First-principles data

Compound	Space group	System	Method	Remark	Result
TiSi	#62	Cd impurity, chemical potentials bounded by the elemental phases or spontaneous vacancy formation, competing compounds not considered	PBEsol on r2SCAN geometries	not checked against measurements	Q_int (equilibrium, Ti-rich, from the most stable site) 6.92 eV; Q_int (equilibrium, Si-rich, from the most stable site) 5.81 eV
MoSi2	I4/mmm	dissolved Cd, rich limits set by the pure elements or spontaneous vacancies, ignoring other compounds	optB86b-vdW on r2SCAN geometries	not checked against measurements; may not be converged with the cell's size; a lower, disordered structure isn't counted; this route is in doubt	Q_int (equilibrium, Mo-rich, from the most stable site) 6.18 eV; Q_int (equilibrium, Si-rich, from the most stable site) 5.49 eV
NiSi₂	#225	Ge impurity, chemical potentials bounded by the elemental phases or spontaneous vacancy formation, competing compounds not considered	PBEsol on r2SCAN geometries	not checked against measurements	Q_int (equilibrium, Ni-rich, from the most stable site) 5.24 eV; Q_int (equilibrium, Si-rich, from the most stable site) 4.57 eV
Pd2Si	P-62m	dissolved Co, rich limits set by the pure elements or spontaneous vacancies, ignoring other compounds	RPBE on r2SCAN geometries	not checked against measurements; this route is in doubt	Q_int (equilibrium, Pd-rich, from the most stable site) 2.20 eV; Q_int (equilibrium, Si-rich, from the most stable site) 2.74 eV
TiSi₂	#70	V impurity, chemical potentials bounded by the elemental phases or spontaneous vacancy formation, competing compounds not considered	optB86b-vdW on r2SCAN geometries	not checked against measurements	Q_int (equilibrium, Ti-rich, from the most stable site) 2.78 eV; Q_int (equilibrium, Si-rich, from the most stable site) 4.43 eV
WN	#221	Bi impurity, chemical potentials bounded by the elemental phases or spontaneous vacancy formation, competing compounds not considered	RPBE on r2SCAN geometries	not checked against measurements; this route is in doubt	Q_int (equilibrium, W-rich, from the most stable site) 4.93 eV; Q_int (equilibrium, N-rich, from the most stable site) 5.40 eV
NbC	#225	Cr impurity, chemical potentials bounded by the elemental phases or spontaneous vacancy formation, competing compounds not considered	optB86b-vdW on r2SCAN geometries	not checked against measurements; this route is in doubt	Q_int (equilibrium, Nb-rich, from the most stable site) 6.28 eV; Q_int (equilibrium, C-rich, from the most stable site) 6.41 eV
IrSi	#62	Ti impurity, chemical potentials bounded by the elemental phases or spontaneous vacancy formation, competing compounds not considered	RPBE on r2SCAN geometries	not checked against measurements	Q_int (equilibrium, Ir-rich, from the most stable site) 3.08 eV; Q_int (equilibrium, Si-rich, from the most stable site) 3.54 eV
TiB₂	#191	Zn impurity, chemical potentials bounded by the elemental phases or spontaneous vacancy formation, competing compounds not considered	PBEsol on r2SCAN geometries	not checked against measurements; may not be converged with the cell's size; this route is in doubt	Q_int (equilibrium, Ti-rich, from the most stable site) 8.25 eV; Q_int (equilibrium, B-rich, from the most stable site) 8.95 eV
RuSi	#221	Zn impurity, chemical potentials bounded by the elemental phases or spontaneous vacancy formation, competing compounds not considered	RPBE on r2SCAN geometries	not checked against measurements	Q_int (equilibrium, Ru-rich, from the most stable site) 7.12 eV; Q_int (equilibrium, Si-rich, from the most stable site) 6.65 eV
TaC	#225	Ga impurity, chemical potentials bounded by the elemental phases or spontaneous vacancy formation, competing compounds not considered	optB86b-vdW on r2SCAN geometries	not checked against measurements	Q_int (equilibrium, Ta-rich, from the most stable site) 8.35 eV; Q_int (equilibrium, C-rich, from the most stable site) 8.95 eV
ZrC	#225	Ag impurity, chemical potentials bounded by the elemental phases or spontaneous vacancy formation, competing compounds not considered	PBEsol on r2SCAN geometries	not checked against measurements	Q_int (equilibrium, Zr-rich, from the most stable site) 6.44 eV; Q_int (equilibrium, C-rich, from the most stable site) 5.47 eV
Ti₂N	#136	Nb impurity, chemical potentials bounded by the elemental phases or spontaneous vacancy formation, competing compounds not considered	PBEsol on r2SCAN geometries	not checked against measurements	Q_int (equilibrium, Ti-rich, from the most stable site) 5.81 eV; Q_int (equilibrium, N-rich, from the most stable site) 8.02 eV
Ta	#136	Fe impurity	PBEsol on r2SCAN geometries	the same calculation in r2SCAN missed its lab check	equilibrium Ea for interstitial diffusion, from the ground-state site 2.79 eV
ZrSi₂	#63	Be impurity, chemical potentials bounded by the elemental phases or spontaneous vacancy formation, competing compounds not considered	DFT-r2SCAN	not checked against measurements	Q_int (equilibrium, Zr-rich, from the most stable site) 3.99 eV; Q_int (equilibrium, Si-rich, from the most stable site) 3.19 eV
Ni₃Si	#221	Li impurity, chemical potentials bounded by the elemental phases or spontaneous vacancy formation, competing compounds not considered	optB86b-vdW on r2SCAN geometries	not checked against measurements	Q_int (equilibrium, Ni-rich, from the most stable site) 3.43 eV; Q_int (equilibrium, Si-rich, from the most stable site) 3.89 eV
Ti₅Si₃	#193	In impurity, chemical potentials bounded by the elemental phases or spontaneous vacancy formation, competing compounds not considered	RPBE on r2SCAN geometries	not checked against measurements; this route is in doubt	Q_int (equilibrium, Ti-rich, from the most stable site) 3.81 eV; Q_int (equilibrium, Si-rich, from the most stable site) 3.43 eV
NbSi2	P6222	dissolved In, rich limits set by the pure elements or spontaneous vacancies, ignoring other compounds	RPBE on r2SCAN geometries	not checked against measurements	Q_int (equilibrium, Nb-rich, from the most stable site) 5.58 eV; Q_int (equilibrium, Si-rich, from the most stable site) 4.79 eV
NiSi	#62	Ir impurity, chemical potentials bounded by the elemental phases or spontaneous vacancy formation, competing compounds not considered	DFT-r2SCAN	not checked against measurements	Q_int (equilibrium, Ni-rich, from the most stable site) 4.01 eV; Q_int (equilibrium, Si-rich, from the most stable site) 4.95 eV
Ni2Si	Pnma	dissolved Mo, rich limits set by the pure elements or spontaneous vacancies, ignoring other compounds	DFT-r2SCAN	not checked against measurements; this route is in doubt	Q_int (equilibrium, Ni-rich, from the most stable site) 4.92 eV; Q_int (equilibrium, Si-rich, from the most stable site) 5.71 eV
WSi₂	#139	Fe impurity, chemical potentials bounded by the elemental phases or spontaneous vacancy formation, competing compounds not considered	DFT-r2SCAN	not checked against measurements; may not be converged with the cell's size; this route is in doubt	Q_int (equilibrium, W-rich, from the most stable site) 5.82 eV; Q_int (equilibrium, Si-rich, from the most stable site) 6.60 eV
Mo₂C	#60	Ir impurity, chemical potentials bounded by the elemental phases or spontaneous vacancy formation, competing compounds not considered	DFT-r2SCAN	not checked against measurements; a lower, disordered structure isn't counted; this route is in doubt	Q_int (equilibrium, Mo-rich, from the most stable site) 5.15 eV; Q_int (equilibrium, C-rich, from the most stable site) 5.40 eV
TiC	#225	Fe impurity, chemical potentials bounded by the elemental phases or spontaneous vacancy formation, competing compounds not considered	PBEsol on r2SCAN geometries	not checked against measurements	Q_int (equilibrium, Ti-rich, from the most stable site) 4.16 eV; Q_int (equilibrium, C-rich, from the most stable site) 4.82 eV
RhSi	#62	Sn impurity, chemical potentials bounded by the elemental phases or spontaneous vacancy formation, competing compounds not considered	optB86b-vdW on r2SCAN geometries	not checked against measurements	Q_int (equilibrium, Rh-rich, from the most stable site) 5.86 eV; Q_int (equilibrium, Si-rich, from the most stable site) 4.29 eV
NbN	#187	Sb impurity, chemical potentials bounded by the elemental phases or spontaneous vacancy formation, competing compounds not considered	PBEsol on r2SCAN geometries	not checked against measurements; this route is in doubt	Q_int (equilibrium, Nb-rich, from the most stable site) 11.75 eV; Q_int (equilibrium, N-rich, from the most stable site) 14.41 eV
Hf	#194	Cr impurity	PBEsol on r2SCAN geometries	the same calculation in r2SCAN missed its lab check	equilibrium Ea for interstitial diffusion, from the ground-state site 1.40 eV
WC	#187	Ti impurity, chemical potentials bounded by the elemental phases or spontaneous vacancy formation, competing compounds not considered	DFT-r2SCAN	not checked against measurements	Q_int (equilibrium, W-rich, from the most stable site) 11.35 eV; Q_int (equilibrium, C-rich, from the most stable site) 11.81 eV
TaN	#187	Rh impurity, chemical potentials bounded by the elemental phases or spontaneous vacancy formation, competing compounds not considered	DFT-r2SCAN	not checked against measurements	Q_int (equilibrium, Ta-rich, from the most stable site) 9.81 eV; Q_int (equilibrium, N-rich, from the most stable site) 12.47 eV